DFT results

MACE-MPA-0 (machine-learned potential) predicts that Zr2Bi4AgLi3O8Se4 (space group C222) (remark: doubtful: the cell and its end members may not have kept one structure) has an energy of mixing from Li2Bi2ZrO4Se2 and Ag2Bi2ZrO4Se2 in the I4/mmm structure of -1.910 meV/atom.